First-principles data

single H substituting for one O in amorphous In–Ge oxide of composition In:Ge = 5:1 / DD-PBE0 (remark: a learned potential made the glass; not checked against measurements; leaves out levels buried in the valence band; some of its traps are shallow in r2SCAN, and may ionise in a larger cell) / standard deviation over sites of the occupied Kohn-Sham defect level, charge -1 0.40 eV
missing oxygen atom in amorphous Ga-Sn oxide with an Ga-to-Sn atomic ratio of 1:1 / DFT-HSE06 (remark: a learned potential made the glass; probably too shallow; leaves out levels buried in the valence band; some of its traps are shallow in r2SCAN, and may ionise in a larger cell) / standard deviation over sites of the occupied Kohn-Sham defect level, charge 0 0.50 eV